Task: estimate the hybrid DFT (HSE06) result for the Si_Al–V_As complex in zinc-blende AlAs (in its lowest form at each charge) (remark: it may have changed its form; not checked against measurements).
Answer: transition level above the valence band top at -2% biaxial strain in the (001) plane in the most favourable orientation (0/-1) 1.698 eV and transition level above the valence band top at -1% strain under uniaxial stress along [110] in the most favourable orientation (0/-1) 1.538 eV